In$_4$SnMgSe$_8$ in No. 160, neutral In vacancy (VIn) (4-fold site), 28-atom supercell, referenced to the pure elements | DFT (r2SCAN) | ΔE$_f$ 0.3 eV
AuCaF$_4$ in No. 140, neutral Ca-on-Au antisite defect (CaAu), 24-atom supercell, referenced to the pure elements | DFT (PBEsol) | ΔE$_f$ -9.2 eV
Pt$_3$RuLa$_2$P$_4$ in No. 115, neutral interstitial P (P$_\text{i}$), 30-atom supercell, referenced to the pure elements | PET-OMAD-S (machine-learned potential) | ΔE$_f$ 1.6 eV
Ga$_2$Fe$_6$B in No. 157, neutral Fe vacancy (VFe) (9-fold site), 27-atom supercell, referenced to the pure elements | BEEF-vdW (remark: doubtful: it includes the strain energy of another functional's geometry) | ΔE$_f$ 1.2 eV
Al$_2$Ir$_2$Mn$_2$VTa in No. 115, neutral Al-on-Mn antisite defect (Al$_\text{Mn}$), 32-atom supercell, referenced to the pure elements | SCAN (remark: doubtful: it includes the strain energy of another functional's geometry) | ΔE$_f$ 1.2 eV
SnAgY$_2$ in No. 123, neutral Sn vacancy (VSn), 32-atom supercell, referenced to the pure elements | r2SCAN+SOC | ΔE$_f$ 2.4 eV
Ga$_4$PdPt$_3$Ba$_2$ in No. 21, neutral Pd-on-Ga antisite defect (PdGa) (site 1 of 3), 30-atom supercell, referenced to the pure elements | DFT (PBEsol) | ΔE$_f$ 0.7 eV
ReIn$_6$O$_{12}$ in No. 148, neutral O vacancy (VO) (4-fold site), 38-atom supercell, referenced to the pure elements | hybrid DFT (HSE06) (remark: doubtful: it includes the strain energy of another functional's geometry) | ΔE$_f$ 3.3 eV
AlB2-type NbB$_2$ in No. 191, neutral B vacancy (VB), 24-atom supercell, Nb-rich conditions | DFT (PBEsol) | ΔE$_f$ -0.7 eV
LaPdCd in P31m, neutral Cd vacancy, 27-atom cell, from the pure elements | optPBE-vdW (remark: doubtful: it includes the strain energy of another functional's geometry) | ΔE$_f$ 1.4 eV
TiZrGe$_2$O$_8$ in No. 8, neutral O vacancy (VO) (site 8 of 8), 36-atom supercell, referenced to the pure elements | DFT (PBEsol) | ΔE$_f$ 5.4 eV
CsGeO$_6$I in No. 149, neutral interstitial I (I$_\text{i}$), 27-atom supercell, referenced to the pure elements | DFT (LDA) (remark: doubtful: it includes the strain energy of another functional's geometry) | ΔE$_f$ 1.2 eV
ordered In$_{0.5}$Ga$_{0.5}$P in No. 8, neutral Ga vacancy (VGa) (site 2 of 2), 32-atom supercell, referenced to the pure elements | AM05 (remark: doubtful: it includes the strain energy of another functional's geometry) | ΔE$_f$ 4.4 eV
Ga$_4$Co$_2$Hf$_3$ in No. 143, neutral Co vacancy (VCo) (next to 6 Ga and 3 Hf), 27-atom supercell, referenced to the pure elements | PET-OMat-S (machine-learned potential) | ΔE$_f$ 1.4 eV
Al$_3$B$_3$P$_4$As$_2$ in No. 156, neutral As-on-B antisite defect (AsB) (next to 3 As and 1 P), 48-atom supercell, referenced to the pure elements | r2SCAN+D3(BJ) (remark: doubtful) | ΔE$_f$ 2.1 eV
Mo$_2$WNbSi$_8$ in No. 139, neutral Si vacancy (VSi) (next to 1 Mo, 2 Nb, 5 Si and 2 W), 24-atom supercell, referenced to the pure elements | SCAN+rVV10 | ΔE$_f$ 3.1 eV